{"compound": "Pm2MgO4", "space_group": "Pbam, no. 55", "method": "HSE06", "remark": "4f levels left out", "computed E_g^dir [eV]": 3.86}
{"compound": "Fe3BO6", "space_group": "Pnma", "method": "HSE06", "computed E_g^dir [eV]": 3.15, "crystallographic density D_x [g/cm^3]": 4.77}
{"compound": "Ba2AgBS4", "space_group": "Amm2, no. 38", "method": "HSE06", "computed E_g^dir [eV]": 2.86}
{"compound": "KCaBi", "space_group": "P-62m", "method": "HSE06", "computed E_g^dir [eV]": 0.57}
{"compound": "Ag2Te4IBr", "space_group": "C2, no. 5", "method": "HSE06", "computed E_g^dir [eV]": 1.72}
{"compound": "Sr5CaPb3", "space_group": "Imm2, no. 44", "method": "HSE06", "computed E_g^dir [eV]": 0.81}
{"compound": "cubic trirubidium antimonide", "space_group": "Fm-3m, no. 225", "method": "HSEsol", "computed E_g^dir [eV]": 1.35, "crystallographic density D_x [g/cm^3]": 3.80, "signed distance to the hull of all other phases (positive above) [meV/atom]": 20, "observed": "band gap 1.0 eV (cubic, Li3Bi type, p-type); Rb3Sb (cubic): density 3.64 g/cm³ (X-ray density)"}
{"compound": "ZrTi2S6", "space_group": "C2/m, no. 12", "method": "HSE06", "computed E_g^dir [eV]": 1.25}
{"compound": "silver(II) chloride", "space_group": "P2/c, no. 13", "method": "HSE06", "computed E_g^dir [eV]": 1.28, "crystallographic density D_x [g/cm^3]": 3.36}
{"compound": "CaMn2N2", "space_group": "P-3m1, no. 164", "method": "r2SCAN+rVV10", "computed E_g^dir [eV]": 0.50}
{"compound": "V8O9", "space_group": "P-1", "method": "r2SCAN+U", "computed E_g^dir [eV]": 0.31}
{"compound": "K2PtTe", "space_group": "Cmcm, no. 63", "method": "HSE06", "computed E_g^dir [eV]": 2.05, "crystallographic density D_x [g/cm^3]": 4.94, "signed distance to the hull of all other phases (positive above) [meV/atom]": 97}
{"compound": "manganese(II) molybdate", "space_group": "P63mc, no. 186", "method": "r2SCAN+U", "computed E_g^dir [eV]": 3.59}
{"compound": "WICl2", "space_group": "Amm2, no. 38", "method": "HSE06+D3", "computed E_g^dir [eV]": 2.30, "crystallographic density D_x [g/cm^3]": 5.74}
{"compound": "LiSiBO4", "space_group": "I-4, no. 82", "method": "HSE06", "computed E_g^dir [eV]": 9.10}
{"compound": "silver bismuth ditelluride", "space_group": "P-3m1, no. 164", "method": "HSE06", "computed E_g^dir [eV]": 1.16, "observed": "AgBiTe2 (rocksalt (B1), Fm-3m): band gap 0.3 eV"}